Computed values

crystal  space group  case  theory  remark  result  experiment
TiNiSi-type TiPtGe  -  -  TM  doubtful: the average over energy may be far from the value at the Fermi level itself, and can even change the other way  mean density of states in a window of roughly ±0.4 eV centred on EF 0.448 states/eV per atom  -
rhombohedral MnIr3O8  R-3m, #166  +2% axial strain along [11-20] at fixed cross-section  rev-vdW-DF2  -  mean density of states in a window of roughly ±0.4 eV centred on EF 0.698 states/eV per atom; spin polarization P close to the Fermi level 1.33 %; largest local magnetic moment (spin contribution) 2.867 Bohr magnetons; E_strained − E_unstrained 3.929 meV/atom; axial stress under uniaxial loading (tensile positive) 5.909 GPa  -
rhombohedral silver bismuth telluride  R-3m, #166  input structure in space group R-3m  MS2  -  mean density of states in a window of roughly ±0.4 eV centred on EF 0.223 states/eV per atom  -
triclinic CoPtAl2  P1, #1  -  DFT-HSE06  -  mean density of states in a window of roughly ±0.4 eV centred on EF 0.202 states/eV per atom; spin polarization P close to the Fermi level -30.03 %; largest local magnetic moment (spin contribution) 1.505 Bohr magnetons  -
Ge3Si2C  P3m1  -  GFN1-xTB (tight binding)  -  mean density of states in a window of roughly ±0.4 eV centred on EF 0.198 states/eV per atom  -
cubic Ni2SiSe4  Fd-3m, #227  -  DFT-PBEsol  -  mean density of states in a window of roughly ±0.4 eV centred on EF 0.587 states/eV per atom  -
tetragonal MnAuLi  I4mm, #107  spin spiral with a rotation angle of 120°  BLYP  -  mean density of states in a window of roughly ±0.4 eV centred on EF 0.595 states/eV per atom; largest local magnetic moment (spin contribution) 3.807 Bohr magnetons; energy relative to the ferromagnetically initialized state 81.98 meV per Mn atom  -
tetragonal Ni9AuSn2  P4/mmm, #123  -  DFT-r2SCAN  -  mean density of states in a window of roughly ±0.4 eV centred on EF 0.919 states/eV per atom; spin polarization P close to the Fermi level -48.03 %; largest local magnetic moment (spin contribution) 0.681 Bohr magnetons  -
trigonal Pd2AuCuSn4  P312, #149  -  DFT-HSE06  -  mean density of states in a window of roughly ±0.4 eV centred on EF 0.292 states/eV per atom  -
orthorhombic PdFeCoNi  Pmmm, #47  at 3 gigapascals  vdW-DF-C09  doubtful: the run may have ended in a false, metastable or unconverged electronic or spin state  mean density of states in a window of roughly ±0.4 eV centred on EF 1.360 states/eV per atom; spin polarization P close to the Fermi level -25.97 %; largest local magnetic moment (spin contribution) 2.787 Bohr magnetons  -
orthorhombic Ti3ZrC3  Cmcm, #63  -  DFT-HSE06  -  mean density of states in a window of roughly ±0.4 eV centred on EF 0.320 states/eV per atom  -
monoclinic Ag3Rh3Cu6Al4  Cm, #8  -  DFT-HSE06  -  mean density of states in a window of roughly ±0.4 eV centred on EF 0.232 states/eV per atom  -
L12 UPb3  -  -  PBEsol+SOC  -  mean density of states in a window of roughly ±0.4 eV centred on EF 1.584 states/eV per atom; largest local magnetic moment (spin contribution) 1.819 Bohr magnetons; magnitude of the largest atomic orbital magnetic moment 2.857 Bohr magnetons  ordered moment 1.7 μB (AuCu3 type, for U, neutron diffraction or Mössbauer)
C4H12AuN2O6  C2/c  -  AM05+SOC  -  mean density of states in a window of roughly ±0.4 eV centred on EF 0.111 states/eV per atom  -
trigonal In4Ga2N5As  P3m1, #156  -  DFT-r2SCAN  -  mean density of states in a window of roughly ±0.4 eV centred on EF 0.154 states/eV per atom  -
hexagonal niobium ditelluride  P-6m2, #187  -3% axial strain along [1-100] at fixed cross-section  r²SCAN+D3(BJ)-ATM  -  mean density of states in a window of roughly ±0.4 eV centred on EF 0.735 states/eV per atom  -